Within r2SCAN, a neutral tellurium vacancy defect (Vac_{Te}) (5-fold site) in scandium(III) telluride (space group P-1) (30-atom cell, Te-rich growth conditions) is found to have a formation enthalpy of 3.8 eV.
A neutral magnesium antisite on the platinum site (Mg_{Pt}) (site 2 of 4) in Al2MgPt9 (space group P4/mmm) (pure-element reservoirs, 48-atom supercell) was studied in PBEsol, where its formation enthalpy equals -0.8 eV.
A neutral molybdenum antisite on the zirconium site (Mo_{Zr}) (site 1 of 3) in C5MoTiZr3 (space group Cm) (pure-element reservoirs, 30-atom supercell) was studied in PBEsol, where its formation enthalpy equals 2.0 eV.
A neutral zinc antisite on the gallium site (Zn_{Ga}) in BaGaZn (space group P6_3/mmc) (pure-element reservoirs, 24-atom supercell) was studied in r2SCAN+SOC, where its formation enthalpy equals 0.6 eV.